Calculated properties

[r²SCAN+rVV10] amorphous SiO2 with 4.1 OH per nm², reaction O-[C3H9Si]* + HfCp2Cl2 → O-Hf(C5H5)2Cl* + [C3H9Si]Cl (HfCp2Cl2 = dichlorobis(cyclopentadienyl)hafnium) at a full inhibitor layer of (dimethylamino)trimethylsilane (bound by SiMe3(NMe2) + H* → SiC3H9* + C2H7N; 2.8 per nm²), 1.45 nm² cell (remark: not checked against measurements; a higher saddle may lie on the way; one patch of a glass that a learned potential made; the slab has a lower form): transition-state energy (relative to the separated reactants) = 2.14 eV, activation barrier (from the adsorbed state) = 2.77 eV
[ωB97M-V//r²SCAN+rVV10] amorphous Al2O3 film surface with an areal OH density of 7.2/nm², reaction Mo(CO)6 → Mo(CO)5* + CO at a full inhibitor layer of isopropanol (bound by iPrOH + OH* → C3H7O* + H2O; 3.6 per nm²), less one molecule per cell,, in-plane cell area 1.11 nm² (remark: not checked against measurements; one patch of a glass that a learned potential made; the slab has a lower form): transition-state energy (relative to the separated reactants) = 0.84 eV, activation barrier (from the adsorbed state) = 1.61 eV, reaction energy (from the separated reactants to the adsorbed products) = 0.42 eV, reaction energy (from the separated reactants to the separated products) = 0.52 eV
[HSE06-D3(BJ)//r²SCAN+rVV10] native copper oxide modeled as Cu2O(100) with 5.6 bridging OH nm⁻², reaction O-H* + Hf(NMe2)4 → O-Hf(NMe2)3* + HNMe2 (Hf(NMe2)4 = tetrakis(dimethylamido)hafnium) at a full inhibitor layer of acetylacetone (enol) (bound by Hacac + OH* → C5H7O2* + H2O; 2.8 per nm²), in-plane cell area 1.43 nm² (remark: not checked against measurements): transition-state energy (relative to the separated reactants) = 1.86 eV, activation barrier (from the adsorbed state) = 2.51 eV, reaction energy (from the separated reactants to the adsorbed products) = 1.14 eV, reaction energy (from the separated reactants to the separated products) = 0.91 eV
[r²SCAN+rVV10] clean Ru(0001), reaction Ru(EtCp)2 → C14H17Ru* + H* (by C-H scission; Ru(EtCp)2 = bis(ethylcyclopentadienyl)ruthenium) at a full inhibitor layer of butylphosphonic acid (bound by BuPO3H2 → PC4H10O3* + ½ H2; 5.7 per nm²), less one molecule per cell,, in-plane cell area 1.57 nm² (remark: not checked against measurements; the reference layer relaxed to a lower form): transition-state energy (relative to the separated reactants) = 1.45 eV, activation barrier (from the adsorbed state) = 2.15 eV, shift of the transition-state energy by the inhibitor (inhibited less uninhibited surface, each at its best site) = 3.74 eV, reaction energy (from the separated reactants to the adsorbed products) = 1.35 eV
[optB88-vdW//r²SCAN+rVV10] clean Pt(111), reaction [C4H9S]* + Hf(NMe2)4 → NMe2* + [C4H9S]Hf(NMe2)3 (Hf(NMe2)4 = tetrakis(dimethylamido)hafnium) at a full inhibitor layer of butanethiol (bound by BuSH → C4H9S* + ½ H2; 5.4 per nm²), less one molecule per cell,, in-plane cell area 1.67 nm² (remark: not checked against measurements; a surface atom is drawn up, over an unknown barrier; from a constrained structure, not a true saddle): transition-state energy (relative to the separated reactants) = 1.79 eV, activation barrier (from the adsorbed state) = 2.97 eV
[rev-vdW-DF2//r²SCAN+rVV10] clean TiN (100) facet, reaction RuCp2 → C10H9Ru* + H* (by C-H scission, on the surface's metal atoms; RuCp2 = bis(cyclopentadienyl)ruthenium) at a full inhibitor layer of trimethoxy(propyl)silane (bound by Si(nPr)(OMe)3 → SiC5H13O2* + CH3O*; 1.7 per nm²), less one molecule per cell,, in-plane cell area 1.78 nm² (remark: not checked against measurements; from a constrained structure, not a true saddle): transition-state energy (relative to the separated reactants) = -0.03 eV, activation barrier (from the adsorbed state) = 0.72 eV, shift of the transition-state energy by the inhibitor (inhibited less uninhibited surface, each at its best site) = -0.86 eV
[rev-vdW-DF2//r²SCAN+rVV10] bare Cu(111), reaction [C6H3N3]H* + RuO4 → [C6H3N3]ORuO2(OH)* at a full inhibitor layer of benzotriazole (bound by benzotriazole → C6H4N3* + ½ H2; 4.7 per nm²), 1.48 nm² cell (remark: not checked against measurements; from a constrained structure, not a true saddle): transition-state energy (relative to the separated reactants) = 0.18 eV
[optB88-vdW//r²SCAN+rVV10] (0001) face of beta-Si3N4 carrying 6.0 silicon-hydrogen bonds and 6.0 NH groups per square nanometre, reaction N-H* + RuO4 → N-RuO3(OH)*, in-plane cell area 1.50 nm² (remark: r2SCAN+rVV10 missed its lab check on barriers): transition-state energy (relative to the separated reactants) = 1.10 eV
[r²SCAN on r²SCAN+rVV10 geometries] amorphous SiOC (9 at.% C, no H, modeled as Si42C10O64), reaction Si-C + H2O → Si-OH + H-C of one molecule with one Si-C bond, scissile bond 2.05 Å, one site picked for a low-lying TS, Si reaction center bound to 2 O and 2 C, departing C bound to 4 Si at 100°, 101° and 113° from the scissile bond (remark: barely checked against measurements; the glass is a bond-switching model; probably about 0.2 eV too low, to judge by coupled cluster on molecules): transition-state energy (relative to the free gas and the empty glass) = 0.52 eV, activation barrier (from the molecule's lowest state beside the bond) = 0.77 eV
[r²SCAN+rVV10] bare Mo(110), reaction Ru(tmm)(CO)3 → C7H5O3Ru* + H* (by C-H scission; Ru(tmm)(CO)3 = tricarbonyl(trimethylenemethane)ruthenium) at a full inhibitor layer of 3-hexyne (bound by hexyne → C6H9* + ½ H2; 3.3 per nm²), 1.54 nm² cell (remark: not checked against measurements): transition-state energy (relative to the separated reactants) = 1.87 eV, activation barrier (from the adsorbed state) = 2.37 eV, shift of the transition-state energy by the inhibitor (inhibited less uninhibited surface, each at its best site) = 7.05 eV, reaction energy (from the separated reactants to the adsorbed products) = 0.40 eV
[r²SCAN+rVV10] bare W(110), reaction AlMe3 → C3H8Al* + H* (by C-H scission; AlMe3 = trimethylaluminium) at a full inhibitor layer of butanethiol (bound by BuSH → C4H9* + S* + ½ H2; 2.7 per nm²), 1.48 nm² cell (remark: not checked against measurements; the inhibitors move aside, over an unknown barrier): transition-state energy (relative to the separated reactants) = 0.30 eV, activation barrier (from the adsorbed state) = 1.27 eV, shift of the transition-state energy by the inhibitor (inhibited less uninhibited surface, each at its best site) = 2.12 eV, reaction energy (from the separated reactants to the adsorbed products) = -1.35 eV
[optB88-vdW//r²SCAN+rVV10] amorphous HfO2 film surface with an areal OH density of 6.7/nm², reaction O-H* + Hf(NMe2)4 → O-Hf(NMe2)3* + HNMe2 (Hf(NMe2)4 = tetrakis(dimethylamido)hafnium) at a full inhibitor layer of iodoethane (bound by EtI → C2H5* + I*; 1.7 per nm²), in-plane cell area 1.19 nm² (remark: not checked against measurements; one patch of a glass that a learned potential made; other bonds change too): transition-state energy (relative to the separated reactants) = -1.78 eV, shift of the transition-state energy by the inhibitor (inhibited less uninhibited surface, each at its best site) = 0.23 eV, reaction energy (from the separated reactants to the adsorbed products) = -2.48 eV, reaction energy (from the separated reactants to the separated products) = -1.38 eV
[HSE06-D3(BJ)//r²SCAN+rVV10] amorphous TiO2 with 4.1 OH per nm², reaction O-H* + MoO2Cl2 → O-MoO2Cl* + HCl at a full inhibitor layer of aniline (bound by aniline + OH* → C6H6N* + H2O; 2.7 per nm²), 1.46 nm² cell (remark: not checked against measurements; one patch of a glass that a learned potential made): transition-state energy (relative to the separated reactants) = -1.26 eV, activation barrier (from the adsorbed state) = 0.32 eV, shift of the transition-state energy by the inhibitor (inhibited less uninhibited surface, each at its best site) = -0.19 eV, reaction energy (from the separated reactants to the adsorbed products) = -1.40 eV, reaction energy (from the separated reactants to the separated products) = -0.86 eV